Simulation summary

At the binary-encounter-Bethe (BEB) theory on Hartree-Fock orbitals with an ωB97M-V threshold level, gaseous Mo(OEt) (name: ethoxomolybdenum) (remark: not checked against measurements; Hartree-Fock's electronic state may differ from DFT's) shows a total electron-impact ionization cross section at 8 eV of 0.176 Å², a total electron-impact ionization cross section at 10 eV of 0.641 Å², a total electron-impact ionization cross section at 12 eV of 1.38 Å², a total electron-impact ionization cross section at 15 eV of 2.84 Å², a total electron-impact ionization cross section at 20 eV of 5.50 Å² and a total electron-impact ionization cross section at 30 eV of 9.10 Å². At the binary-encounter-Bethe (BEB) theory on Hartree-Fock orbitals with an ωB97M-V threshold level, gaseous B(SiH3)2 (name: bis(silyl)boron) (remark: not checked against measurements) shows a total electron-impact ionization cross section at 8 eV of 0.0889 Å², a total electron-impact ionization cross section at 10 eV of 0.447 Å², a total electron-impact ionization cross section at 12 eV of 0.807 Å², a total electron-impact ionization cross section at 15 eV of 2.21 Å², a total electron-impact ionization cross section at 20 eV of 5.05 Å² and a total electron-impact ionization cross section at 30 eV of 8.78 Å². According to binary-encounter-Bethe (BEB) theory on Hartree-Fock orbitals with an ωB97M-V threshold, gaseous Rh(MeCp) (name: (methylcyclopentadienyl)rhodium) (remark: not checked against measurements; Hartree-Fock's electronic state may differ from DFT's) has a total electron-impact ionization cross section at 8 eV of 0.385 Å², a total electron-impact ionization cross section at 10 eV of 1.26 Å², a total electron-impact ionization cross section at 12 eV of 2.45 Å², a total electron-impact ionization cross section at 15 eV of 4.55 Å², a total electron-impact ionization cross section at 20 eV of 8.68 Å² and a total electron-impact ionization cross section at 30 eV of 14.5 Å². At the binary-encounter-Bethe (BEB) theory on Hartree-Fock orbitals with an ωB97M-V threshold level, gaseous GeMe2(NH2) (name: amidodimethylgermanium) (remark: not checked against measurements) shows a total electron-impact ionization cross section at 8 eV of 0.188 Å², a total electron-impact ionization cross section at 10 eV of 0.563 Å², a total electron-impact ionization cross section at 12 eV of 1.04 Å², a total electron-impact ionization cross section at 15 eV of 2.17 Å², a total electron-impact ionization cross section at 20 eV of 4.90 Å² and a total electron-impact ionization cross section at 30 eV of 8.70 Å². At the binary-encounter-Bethe (BEB) theory on Hartree-Fock orbitals with an ωB97M-V threshold level, gaseous Ru(CNMe) (name: (methyl isocyanide)ruthenium) (remark: not checked against measurements; Hartree-Fock's electronic state may differ from DFT's) shows a total electron-impact ionization cross section at 8 eV of 0.465 Å², a total electron-impact ionization cross section at 10 eV of 1.63 Å², a total electron-impact ionization cross section at 12 eV of 2.83 Å², a total electron-impact ionization cross section at 15 eV of 4.62 Å², a total electron-impact ionization cross section at 20 eV of 7.39 Å² and a total electron-impact ionization cross section at 30 eV of 11.1 Å². According to binary-encounter-Bethe (BEB) theory on Hartree-Fock orbitals with an ωB97M-V threshold, gaseous TaHF (name: fluorohydridotantalum) (remark: not checked against measurements; Hartree-Fock's electronic state may differ from DFT's; a ground state's spin is unsure) has a total electron-impact ionization cross section at 8 eV of 0.0199 Å², a total electron-impact ionization cross section at 10 eV of 0.416 Å², a total electron-impact ionization cross section at 12 eV of 0.993 Å², a total electron-impact ionization cross section at 15 eV of 2.03 Å², a total electron-impact ionization cross section at 20 eV of 3.44 Å² and a total electron-impact ionization cross section at 30 eV of 5.24 Å². According to binary-encounter-Bethe (BEB) theory on Hartree-Fock orbitals with an ωB97M-V threshold, gaseous Si(SiH3) (name: (silyl)silicon) (remark: not checked against measurements) has a total electron-impact ionization cross section at 8 eV of 0.0842 Å², a total electron-impact ionization cross section at 10 eV of 0.697 Å², a total electron-impact ionization cross section at 12 eV of 1.57 Å², a total electron-impact ionization cross section at 15 eV of 2.96 Å², a total electron-impact ionization cross section at 20 eV of 5.20 Å² and a total electron-impact ionization cross section at 30 eV of 7.78 Å². At the binary-encounter-Bethe (BEB) theory on Hartree-Fock orbitals with an ωB97M-V threshold level, gaseous Zn(Me-amd)2 (name: bis(N,N'-dimethylacetamidinato)zinc) (remark: not checked against measurements) shows a total electron-impact ionization cross section at 8 eV of 0.381 Å², a total electron-impact ionization cross section at 10 eV of 1.31 Å², a total electron-impact ionization cross section at 12 eV of 2.38 Å², a total electron-impact ionization cross section at 15 eV of 4.81 Å², a total electron-impact ionization cross section at 20 eV of 10.9 Å² and a total electron-impact ionization cross section at 30 eV of 20.5 Å². According to binary-encounter-Bethe (BEB) theory on Hartree-Fock orbitals with an ωB97M-V threshold, gaseous Hf(NEt2)4 (name: tetrakis(diethylamido)hafnium) (remark: not checked against measurements; Hartree-Fock's electronic state may differ from DFT's) has a total electron-impact ionization cross section at 8 eV of 0.185 Å², a total electron-impact ionization cross section at 10 eV of 1.02 Å², a total electron-impact ionization cross section at 12 eV of 2.40 Å², a total electron-impact ionization cross section at 15 eV of 6.64 Å², a total electron-impact ionization cross section at 20 eV of 18.4 Å² and a total electron-impact ionization cross section at 30 eV of 36.4 Å². At the binary-encounter-Bethe (BEB) theory on Hartree-Fock orbitals with an ωB97M-V threshold level, gaseous InMe(SMe) (name: (methanethiolato)(methyl)indium) (remark: not checked against measurements) shows a total electron-impact ionization cross section at 8 eV of 0.144 Å², a total electron-impact ionization cross section at 10 eV of 0.743 Å², a total electron-impact ionization cross section at 12 eV of 1.81 Å², a total electron-impact ionization cross section at 15 eV of 3.52 Å², a total electron-impact ionization cross section at 20 eV of 6.70 Å² and a total electron-impact ionization cross section at 30 eV of 10.7 Å². According to binary-encounter-Bethe (BEB) theory on Hartree-Fock orbitals with an ωB97M-V threshold, gaseous AlMe(acac) (name: (acetylacetonato)(methyl)aluminium) (remark: not checked against measurements) has a total electron-impact ionization cross section at 8 eV of 0.724 Å², a total electron-impact ionization cross section at 10 eV of 1.31 Å², a total electron-impact ionization cross section at 12 eV of 2.10 Å², a total electron-impact ionization cross section at 15 eV of 3.61 Å², a total electron-impact ionization cross section at 20 eV of 7.34 Å² and a total electron-impact ionization cross section at 30 eV of 13.2 Å². According to binary-encounter-Bethe (BEB) theory on Hartree-Fock orbitals with an ωB97M-V threshold, gaseous Fe(acac)2 (name: bis(acetylacetonato)iron) (remark: not checked against measurements; Hartree-Fock's electronic state may differ from DFT's) has a total electron-impact ionization cross section at 8 eV of 0.362 Å², a total electron-impact ionization cross section at 10 eV of 1.37 Å², a total electron-impact ionization cross section at 12 eV of 2.38 Å², a total electron-impact ionization cross section at 15 eV of 4.33 Å², a total electron-impact ionization cross section at 20 eV of 9.89 Å² and a total electron-impact ionization cross section at 30 eV of 19.2 Å². According to binary-encounter-Bethe (BEB) theory on Hartree-Fock orbitals with an ωB97M-V threshold, gaseous WCp(NO) (name: (cyclopentadienyl)(nitrosyl)tungsten) (remark: not checked against measurements; its ionization threshold is unsure; Hartree-Fock's electronic state may differ from DFT's; a ground state's spin is unsure; spin-contaminated) has a total electron-impact ionization cross section at 8 eV of 0.208 Å², a total electron-impact ionization cross section at 10 eV of 0.663 Å², a total electron-impact ionization cross section at 12 eV of 1.82 Å², a total electron-impact ionization cross section at 15 eV of 3.63 Å², a total electron-impact ionization cross section at 20 eV of 7.08 Å² and a total electron-impact ionization cross section at 30 eV of 12.4 Å². According to binary-encounter-Bethe (BEB) theory on Hartree-Fock orbitals with an ωB97M-V threshold, gaseous ZnCp (name: (cyclopentadienyl)zinc) (remark: not checked against measurements) has a total electron-impact ionization cross section at 8 eV of 0.0311 Å², a total electron-impact ionization cross section at 10 eV of 0.886 Å², a total electron-impact ionization cross section at 12 eV of 1.95 Å², a total electron-impact ionization cross section at 15 eV of 3.30 Å², a total electron-impact ionization cross section at 20 eV of 5.95 Å² and a total electron-impact ionization cross section at 30 eV of 9.83 Å². At the binary-encounter-Bethe (BEB) theory on Hartree-Fock orbitals with an ωB97M-V threshold level, gaseous Ru(PhEt)(chd) (name: (1,3-cyclohexadiene)(ethylbenzene)ruthenium) (remark: not checked against measurements; Hartree-Fock's electronic state may differ from DFT's) shows a total electron-impact ionization cross section at 8 eV of 0.382 Å², a total electron-impact ionization cross section at 10 eV of 1.52 Å², a total electron-impact ionization cross section at 12 eV of 3.31 Å², a total electron-impact ionization cross section at 15 eV of 7.13 Å², a total electron-impact ionization cross section at 20 eV of 14.9 Å² and a total electron-impact ionization cross section at 30 eV of 26.4 Å². At the binary-encounter-Bethe (BEB) theory on Hartree-Fock orbitals with an ωB97M-V threshold level, gaseous Zr(NMe2)(OH)2 (name: (dimethylamido)dihydroxozirconium) (remark: not checked against measurements; Hartree-Fock's electronic state may differ from DFT's) shows a total electron-impact ionization cross section at 8 eV of 0.521 Å², a total electron-impact ionization cross section at 10 eV of 1.08 Å², a total electron-impact ionization cross section at 12 eV of 1.73 Å², a total electron-impact ionization cross section at 15 eV of 3.12 Å², a total electron-impact ionization cross section at 20 eV of 6.30 Å² and a total electron-impact ionization cross section at 30 eV of 11.0 Å².